Simulation summary

| Compound | Case | Theory | Remark | Result |
|---|---|---|---|---|
| low-density amorphous InGaZnO4 (5.24 g/cm³) with an O vacancy | structure 4, 168 atoms per cell, EF = EC, μ = ½E(O2) | HISS | a learned potential made the glass; not checked against measurements | formation energy at the most stable site (charge +2) 3.01 eV; formation energy at the most stable site (charge 0) 2.92 eV |
| α-quartz SiO2(0001) with a geminal silanol density of 9.7 nm⁻² | surface Si atom (bonded to 3 O, and to O of the adsorbate; 1.0 Å below the adsorbate-free surface's top heavy atom) beside reacted HCHO (turned into CH3O2 (with OH from the slab, on Si)), surface coverage 0.70 nm⁻² | r2SCAN on r2SCAN+rVV10 geometries | other products may be lower | Bader charge of Si (ground state) 3.22 e; Bader charge of Si (with the core hole, counting its charge) 3.47 e |